| formula | symmetry | system | theory | remark | result |
|---|---|---|---|---|---|
| slab of Pca2_1 Hf₀.₅Zr₀.₅O₂(111) in contact on both sides with the (111) surface of short-circuited rhodium electrodes | - | 6 cation planes thick, ordered alloy, fcc Rh strained to fit the film, abrupt single-domain model, polarization counted from cubic fluorite, with 1/2 O added for each outermost cation at its top interface | PBEsol on r2SCAN+rVV10 geometries | not checked against measurements; such voltages were far off in lab checks, mostly with the wrong sign | V_built-in (top-electrode minus bottom-electrode electron barrier, zero electric displacement) 0.44 V |
| AlN, layered hexagonal, buckling suppressed by constraint, Hf dopant on 6.25% and compensating V_cation on 2.08% of cation sites | - | clamped to the wurtzite phase's (0001) plane at -1% biaxial strain, one quasi-random Al44Hf3N48 cell | r2SCAN+rVV10 | not checked against measurements | lattice constant a 3.107 angstrom; cell parameter c 4.551 angstrom |
| InAs | F4̄3m | in compression along [111], other stresses relaxed | RPBE | - | true compressive stress at 0.8% compression 0.61 GPa; true compressive stress at 2% compression 1.57 GPa; true compressive stress at 4% compression 3.15 GPa; true compressive stress at 6% compression 4.68 GPa; true compressive stress at 8% compression 6.16 GPa; true compressive stress at 10% compression 7.49 GPa |
| antipolar orthorhombic (Pbca) Hf0.5Zr0.5O2 with Ba on 3.12% of the cation sites and compensating vacancies on 1.56% of the O sites | - | clamped to the polar phase's (111) plane at +2% biaxial strain, in its own lowest orientation, one quasi-random Zr16Hf15BaO63 cell | DFT-r2SCAN | not checked against measurements | film energy relative to the polar orthorhombic phase (Pca2_1) film -1.6 meV per formula unit |
| GaAlSb₂ | P4̄m2 | Pb substituting for Al (Pb_Al), an ordered alloy | DFT-HSE06 | spin-orbit coupling matters here, and is left out; this method missed its lab check | (1+/0) charge transition level above the VBM 0.98 eV; (1+/0) charge transition level below the CBM 0.11 eV |
| a-As₂Se₃ | - | one HF molecule, at one cell's bottleneck, centred 2.54 Å from the nearest atom of the undisturbed glass, closest contact H to Se 2.44 Å | r2SCAN+rVV10 | a learned potential made the glass | hop length d over the migration barrier 3.8 angstrom; max net atomic shift over the hop (glass atoms only) 0.4 angstrom; single-hop migration barrier from the shallower site (coarser settings) 0.17 eV; diffusion barrier of that individual hop from its more stable site, with coarser settings 0.44 eV |
| reaction Rh(MeCp)(chd)* → Rh(MeCp)* + chd* on Rh(211) precovered with 1.7 (MeCp) per nm² | - | 1.78 nm² cell, chd: 1,3-cyclohexadiene | harmonic transition-state theory on r2SCAN+rVV10//rev-vdW-DF2 | the same calculation in rev-vdW-DF2 missed its lab check on clean surfaces' barriers; an adsorbed state may be short-lived; the layer has a lower arrangement that the search missed; DFT didn't follow the whole path; the slab's lower magnetic state isn't used; may be too fast, as any rise to the separated fragments isn't counted | log₁₀ of the forward rate constant kf (s⁻¹) at 200 °C -1.9; log₁₀ of the forward rate constant kf (s⁻¹) at 300 °C 0.7; log₁₀ of the forward rate constant kf (s⁻¹) at 400 °C 2.5 |
| tetragonal SrTiO₃ | I4/mcm | Mn substituting for Ti (Mn_Ti), charge -1, spin 2, about C1 symmetry, nucleus: Ti with 6 O at 1.80 to 2.05 Å, 3.89 Å from the atom with the most spin | PBEsol on HSE06 geometries | not checked against measurements; some of the distortion may be the host's own | ⁴⁷Ti quadrupolar coupling constant -21.5 MHz |